Compound	Space group	Case	Functional	Remark	Result
Bi2SrBa3S	Immm	-	SOGGA	-	formation enthalpy -1.20 eV atom⁻¹
BaMg2As2	I4/mmm	-	r2SCAN meta-GGA	-	lattice parameter along the a axis 4.332 angstrom; unit-cell parameter c 13.79 angstrom
Au3Sr(11-20)	R-3m	slab thickness = 9.3 Å	r2SCAN meta-GGA	-	average nearest-neighbor distance 2.862 angstrom; height difference between the highest and lowest nuclei in the film 7.188 angstrom; separation of the closest pair of atoms 2.747 angstrom
GaAuCr4C2	P-6m2	neutral Ga antisite on the Cr site (GaCr) (site 1 of 2), 32-atom supercell	GAM	doubtful: the cells may be in different spin or electronic states, so their differences needn't come from the stated change	average DOS within approximately ±0.4 eV of the Fermi level 0.852 states/eV per atom